DFT results

At the r2SCAN on HSE06 geometries level, an interstitial Li atom next to Lu incorporated on the Hf sublattice (Li<sub>i</sub>–Lu<sub>Hf</sub>) in monoclinic HfO<sub>2</sub> (P2<sub>1</sub>/c) (charge +1, spin 1/2, about C1 symmetry, nucleus: O with 3 Hf at 2.05 to 2.15 Å, 2.7 Å from the atom with the most spin) (remark: in a test radical the isotropic part was over 25% off the all-electron value) shows an a<sub>iso</sub>(¹⁷O) of -9.31 MHz and an A<sub>dip</sub>(¹⁷O) (A∥ = A<sub>iso</sub> + 2A_dip) of -9.90 MHz.